Simulation summary

amorphous InGaZnO4 of low density (5.53 g/cm³), Zn atom (with a share of the trapped electrons; neighbours O at 1.94, 2.11 and 2.11 Å; nearest metal In at 2.57 Å; 3.01 Å from the defect) at interstitial H (charge -1; as a hydroxyl; nearest metals Ga at 2.4 Å, Zn at 2.5 Å, Ga at 2.7 Å, In at 2.9 Å and Zn at 3.0 Å) by r²SCAN (remark: such values missed their lab check; a learned potential made the glass; metals trap two of the electrons, and in HSE06 such forms are almost never as stable as charge +1; includes a lasting rearrangement of the glass; the sign means little, as η is near 1) => zinc-67 quadrupolar coupling C_Q -30.7 MHz, η<sub>Q</sub> 0.93